Task: estimate the HSE06+D3(BJ) result for CHN (#107) (remark: doubtful: it includes the strain energy of another functional's geometry).
Answer: formation energy per atom 0.3 eV per atom

Task: estimate the MACE-MPA-0 (machine-learned potential) result for Co6In5Al (Cmmm).
Answer: formation energy per atom 0.0 eV per atom